Crystal, Symmetry, System, Functional, Remark, Surface energy [J/m2]
TaCoAs2, P63/mmc, "(10-12) surface, no spin", r2SCAN meta-GGA, -, 1.65
Ca5P3, C2/m, (131) surface, r2SCAN+rVV10, -, 0.91
CsBaBi, Pnma, (100) surface, r2SCAN+rVV10, -, 0.37
Cr2WO7, Cm, (111) surface, r2SCAN meta-GGA, perhaps lowered by a distortion, 0.24
NbWB2(114) surface, "I41md, no. 109", -, r2SCAN meta-GGA, -, 3.20
CdBr3Cl2(10-1) surface, "P-1, no. 2", -, r2SCAN+rVV10, may be polar, 0.31
Pb2Sb2Te3, R-3m, (01-15) surface, r2SCAN+rVV10, -, 0.27
Si2O3Se(011) surface, "Ima2, no. 46", -, r2SCAN meta-GGA, may be polar, 1.77
PbSnSe2, R-3m, (0001) surface, r2SCAN+rVV10, -, 0.40
BaTiS3 (barium titanium sulfide), "Pnma, no. 62", (001) surface plane, r2SCAN meta-GGA, -, 0.31
CsK2LiGe3Si(010) surface, "Pnma, no. 62", -, r2SCAN meta-GGA, perhaps lowered by a distortion, 0.32
FeCoSb(331) surface, "F-43m, no. 216", -, r2SCAN meta-GGA, -, 1.44
BaHgSnTe4(100) surface, "P4/nbm, no. 125", -, r2SCAN+rVV10, -, 0.32
Fe3Co4(105) surface, "I4/mmm, no. 139", -, r2SCAN meta-GGA, -, 2.84
tetragonal SrZrO3, I4/mcm, (110) surface, r2SCAN meta-GGA, -, 1.21
Ba3Sc4O9(01-12) surface, "R-3, no. 148", another cut, r2SCAN meta-GGA, -, 0.95
LiBaSr2Sc2GaAs2O5(100) surface, "I-4m2, no. 119", -, r2SCAN meta-GGA, -, 1.06
ScFeSi(102) surface, "Pnma, no. 62", -, r2SCAN meta-GGA, -, 1.90
CoPd5Ge3(131) surface, "Amm2, no. 38", -, r2SCAN meta-GGA, -, 1.24
HfMnGe, Pnma, (210) surface, r2SCAN meta-GGA, -, 1.68
ReTc3, Pm-3n, (211) surface, DFT (PBEsol), -, 3.11
Bi2Tc2O7(310) surface, "Ima2, no. 46", -, r2SCAN meta-GGA, -, 1.08
LiFeP2O7 (lithium iron(III) pyrophosphate), "P-1, no. 2", (001) surface plane, r2SCAN meta-GGA, -, 0.46
NaInSb(0001) surface, "P-3m1, no. 164", -, r2SCAN+rVV10, -, 0.28
Be7BO7N, P3m1, (11-20) surface, r2SCAN meta-GGA, -, 1.65
ZrNb3Fe8, P-4m2, (102) surface, r2SCAN meta-GGA, -, 2.62
Y3Rh2Sb3(001) surface, "Cmcm, no. 63", -, r2SCAN meta-GGA, -, 0.80
ε-iron monosilicide(210) surface, -, -, r2SCAN meta-GGA, -, 2.13
VFe, I4/mcm, (213) surface, DFT (PBEsol), -, 2.60
Mg4Ni2GeO8(001) surface, "I4/mmm, no. 139", -, r2SCAN meta-GGA, -, 1.11
KTlBr4(213) surface, "I41/a, no. 88", -, r2SCAN+rVV10, -, 0.20
Cr9Ga2Si(100) surface, "P42/mmc, no. 131", -, r2SCAN meta-GGA, -, 1.82